- TiCrAlC [P-6m2], (11-20) surface, 5.8 Å film: MACE-MPA-0 (machine-learned potential) surface energy 2.25 J/m²
- Sn₂Ge₃Te₅ [Cm, #8], (010) facet, slab thickness = 6.4 Å: PET-MAD-S 1.6 (machine-learned potential) surface energy 0.41 J/m²
- Ti₃Co [Imm2, #44], (100) facet, slab thickness = 8.6 Å: r2SCAN meta-GGA (remark: doubtful: it includes the strain energy of another functional's geometry) surface energy 2.21 J/m²
- Fe₇Co [I4/mmm, #139], (100) facet, slab thickness = 4.0 Å: r2SCAN meta-GGA surface energy 2.56 J/m²
- Mg₆AgAl [I4/mmm, #139], (100) facet, slab thickness = 4.5 Å: HSE06 hybrid DFT (remark: doubtful: it includes the strain energy of another functional's geometry) surface energy 0.77 J/m²
- antifluorite K₂Po, (111) facet, slab thickness = 19.1 Å: r2SCAN meta-GGA surface energy 0.15 J/m²
- Ta₃NbC₂N₂ [P6̄m2, #187], (112̄0) facet, slab thickness = 7.4 Å: r2SCAN meta-GGA surface energy 2.91 J/m²
- KCuTe [P63/mmc], (11-20) surface, 11.0 Å film: PET-OMat-S+D3(BJ) (machine-learned potential) surface energy 0.55 J/m²
- TaWCo4 [P63mc], (10-10) surface, 8.1 Å film: DFT (PBEsol) surface energy 3.26 J/m²
- W₂MoN₃ [P6̄m2, #187], (112̄0) facet, slab thickness = 5.7 Å: DFT (PBEsol) surface energy 2.13 J/m²
- Cd₅SSe₄ [I4̄, #82], (100) facet, slab thickness = 14.3 Å: PET-OMAD-S (machine-learned potential) surface energy 0.62 J/m²
- FePd3Cu [Cmcm], (100) surface, 5.8 Å film: DFT (PBEsol) surface energy 2.00 J/m²